formula  space group  theory  remark  speed of sound (shear waves, polycrystal) [km s⁻¹]  Debye temperature from elastic constants [K]
Ru4Ni3PdP4  P-43m  DFT (PBEsol)  -  3.333  472.9
Y4As3S  #65  DFT (PBEsol)  -  3.242  376.1
BaBi  #12  DFT (PBEsol)  -  1.340  130.0
Cd2HgZnTe4  #25  N12  -  1.616  167.8
MgTaAu2  #47  hybrid DFT (HSE06)  -  1.910  245.8
MnNi5  #123  DFT (PBEsol)  not the ground state  3.513  533.5
magnesium molybdate (MgMoO4)  #63  optPBE-vdW  -  3.302  457.7
MnPt5Fe2  #139  DFT (PBEsol)  not the ground state  2.413  332.9
Sr6Sb2AsBr3  #12  PET-OMat-S+D3(BJ) (machine-learned potential)  -  1.858  188.5
Ga2AlN2As  #8  DFT (PBEsol)  -  3.617  496.5
Ca2In4SO7  #160  SevenNet-0+D3(BJ) (machine-learned potential)  -  2.030  275.8
Ir8CoRu  P4/m  MACE-MPA-0 (machine-learned potential)  -  3.309  453.7